First-principles data

compound & space group & system & functional & density of states within about 0.2 eV of the Fermi energy [states/eV per atom] & maximum spin magnetic moment on a single atom [Bohr magnetons] & maximum magnitude of the site-projected orbital moment [Bohr magnetons] \\
\hline
MnNi$_2$Li & Fm$\bar{3}$m & at the lattice parameters of MnPd$_2$Li & PBEsol+SOC & 0.511 & 3.543 & 0.034 \\